First-principles data

We ran LDA on a 2D slab of PbGeCTe [R3m, No. 160] (layer count 2) and found that its cleavage energy is 0.42 J m-2.

We ran rev-vdW-DF2 on a 2D slab of TaMoAs2I2 [Cm, No. 8] (layer count 1) (remark: doubtful: it includes the strain energy of another functional's geometry) and found that its formation energy from the elements is 0.03 eV/atom.

When a neutral Sr vacancy in Sr2ZrSnO6 [I4/m, No. 87] (30 atoms/cell) is calculated with PBE, the average nearest-neighbor outward relaxation at the defect site is 0.133 Å and the maximum displacement of a host atom from its unrelaxed position is 0.269 Å.

We ran PET-OMat-S (machine-learned potential) on Rb3Bi [P63/mmc] and found that its formation energy from the elements is -0.32 eV/atom.

When a slab model of the (110) surface of NiAl (thickness ≈ 14 Å, Ti substituted for the outermost Al) is calculated with PBE, the calculated VBM–CBM gap is 0.00 eV.

We ran PBE on C-site B in Si2CGe [R3m, No. 160] (1-in-7 replacement) and found that its a is 3.451 Å, its lattice constant c is 18.13 Å, its mean distance between the dopant and its 4 nearest neighbours is 2.073 Å and its relative change in mean atomic volume is 1.986 %.

When B2 PdCu [Pm-3m] is calculated with LDA, the avg. Fermi velocity vF is 3.636 10⁵ m/s.

We ran LDA on CsMn2P2 [I4/mmm, No. 139] and found that its magnetization M is 0.68 μB per atom.

When the (100) Co2Al5 surface [C2/m, No. 12] (4.2 Å thick film) is calculated with optB88-vdW, the calculated VBM–CBM gap is 0.00 eV.

When the (11-20) surface of In5PAs3Sb [R3m] (6.5 Å film) is calculated with PET-MAD-S 1.6 (machine-learned potential), the γ_surf is 0.60 J m-2.

When a neutral Mo vacancy (site 2 of 3) in WMo3STe7 [Pm, No. 6] (48-atom cell, chemical potentials of the pure elements) is calculated with optB88-vdW (remark: doubtful: it includes the strain energy of another functional's geometry), the formation energy is 1.70 eV.

When rucklidgeite (PbBi2Te4) is calculated with LDA, the atomic volume is 32.9 Å³/atom.

When YInH6O6 [P-6, No. 174] is calculated with B3LYP, the calculated VBM–CBM gap is 5.08 eV.

When a neutral Ge vacancy (site 2 of 7) in SnGe7Si4 [P3m1, No. 156] (36-atom cell, chemical potentials of the pure elements) is calculated with BLYP (remark: doubtful: it includes the strain energy of another functional's geometry), the formation energy is -0.35 eV.

When N-site O (next to 2 Hf and 4 Zr) in HfZrN2 [C2/m, No. 12] (doped with 6.25% oxygen) is calculated with PBE, the a is 10.71 Å, the b-axis length is 3.222 Å, the lattice constant c is 5.617 Å, the mean distance between the dopant and its 6 nearest neighbours is 2.366 Å and the relative change in mean atomic volume is 0.178 %.

We ran r2SCANh on a neutral Sc vacancy in ScAlN2 [P-4m2, No. 115] (32 atoms/cell) and found that its calculated maximum gap around the Fermi energy is 1.326 eV, its calculated HOMO-LUMO energy gap ΔEHL is 1.055 eV, its total spin magnetic moment of the cell is 3 Bohr magnetons and its highest spin moment of any atom is 0.481 Bohr magnetons.